{"formula": "tetragonal Sc4PdZn3", "sg": "P4/mmm", "xc": "r²SCAN", "plasma energy [eV]": 4.38, "v_F,rms [×10⁵ m/s]": 4.42, "ρ_0 × λ [×10⁻¹⁶ Ω m²]": 12.1, "minimum plasma energy ħω_p [eV]": 3.95, "maximum Drude plasma frequency [eV]": 4.59, "best-axis ρλ [×10⁻¹⁶ Ω m²]": 11.1}
{"formula": "orthorhombic NiAu6Zn5", "sg": "Immm", "xc": "r²SCAN", "density of states at the Fermi level [per eV per atom]": 0.34}
{"formula": "La4NiSn8", "sg": "Pmm2", "xc": "r²SCAN", "5s-projected electron count per Sn site in the occupied bands": 1.4, "occupied Sn 5s band centre relative to E_F [eV]": -7.02, "5p-projected electron count per Sn site in the occupied bands": 2.6, "occupied Sn 5p band centre relative to E_F [eV]": -2.11}
{"formula": "Bi2MnF8", "sg": "C2/m", "xc": "r2SCAN+U", "2p-projected electron count per F site in the occupied bands": 5.7, "centre of gravity of the occupied F 2p states with respect to the top of the valence band [eV]": -3.32}